Calculated properties

compound, symmetry, theory, volume per atom [A^3/atom]
cubic ordered Hf0.5Ti0.5W2, #216, r²SCAN, 17.7
rhombohedral BaAu2Sn, #166, HSE06, 28.2